Within DFT-r2SCAN, trigonal GaAl$_{6}$BN$_{8}$ (P3m1) is found to have a heat of formation of -1.33 eV/atom.

U2Pd2Sn (P4/mbm) was studied in DFT-r2SCAN (remark: doubtful: the cell isn't fully relaxed), where its average volume per atom equals 22.6 Å³/atom.

orthorhombic Sr$_{4}$Ga$_{3}$Ge (Pmm2) was studied in SevenNet-0 (machine-learned potential), where its lowest zone-center optical phonon frequency (negative if imaginary) equals 36.63 1/cm.

Within DFT-PBEsol, MgC2 (I4/mmm) is found to have an average volume per atom of 12.0 Å³/atom.